Calculated properties

r2SCAN+rVV10 predicts that a vacuum-separated HfO2 (010) slab containing 6 cation layers and constructed from the monoclinic structure (space group P21/c) (adsorbate density 1 H2O/26 Å² on each face) (remark: not checked against measurements; sensitive to the arrangement of H; the k-mesh can miss a band edge) has an IE (higher-E_vac face) of 7.13 eV, an IP (surface with the lower vacuum level) of 6.84 eV, an electron affinity of the surface with the higher vacuum level of 2.39 eV, an EA (lower-vacuum-level face) of 2.09 eV and a calculated bandgap (counting any surface states) of 4.74 eV.
one-shot HSE06 on r2SCAN+rVV10 orbitals and geometries gives an unsupported 3-cation-layer ZrO2 (101) slab cleaved from the tetragonal P42/nmc phase (4 O removed from each face of the 45 Å² slab cell with 2 F added for each one, indexed using cell edges of 3.6, 3.6 and 5.2 Å) (remark: not checked against measurements; it may have no barrier to the lower form; only metastable; the k-mesh can miss a band edge) an ionization energy averaged over both surfaces of 11.04 eV, an EA (average of both surfaces) of 4.89 eV and a calculated bandgap (counting any surface states) of 6.14 eV.
HSE06 on r2SCAN+rVV10 geometries predicts that a free-standing (001) film of 6 cation layers cut from polar orthorhombic (Pca21) Hf0.5Zr0.5O2 (polar axis c, Hf and Zr in alternate planes, with 2 × (F⁻ added on the positive face and O replaced by F on the negative face) per 26 Å² cell, faces named by its polarization as cut) (remark: not checked against measurements; the film left that phase as it relaxed, and what it became depends on the search; the k-mesh can miss a band edge) has an ionization energy at the positive polar face of 8.39 eV, an ionization potential of the negatively polarized surface of 8.38 eV, an Eea (positively polarised face) of 2.98 eV, an electron affinity (negative polarization face) of 2.98 eV and a calculated bandgap (counting any surface states) of 5.41 eV.
one-shot HSE06 on r2SCAN+rVV10 orbitals and geometries predicts that a free-standing (001) slab of polar orthorhombic (Pca21) Hf0.5Zr0.5O2 with 6 cation layers (polar axis c, Hf and Zr in alternate planes, 1×2 cell, with 2 × (OH⁻ added on the positive face and H⁺ added on the negative face), doped with 1 Sr for Hf and 1 O vacancy per 53 Å² cell, dopants in the outermost cation layer at the polarization's negative face) (remark: not checked against measurements; sensitive to the arrangement of H; the k-mesh can miss a band edge) has an ionization energy at the positive polar face of 7.50 eV, an ionization potential of the negatively polarized surface of 7.29 eV, an Eea (positively polarised face) of 2.19 eV, an electron affinity (negative polarization face) of 1.99 eV and a calculated bandgap (counting any surface states) of 5.31 eV.
one-shot HSE06 on r2SCAN+rVV10 orbitals and geometries predicts that an isolated TiO2(112) slab of 2 cation layers cleaved from bulk anatase (I41/amd) (clean surface) (remark: not checked against measurements; the film left that phase as it relaxed, and what it became depends on the search; the k-mesh can miss a band edge) has an ionization energy averaged over both surfaces of 9.32 eV.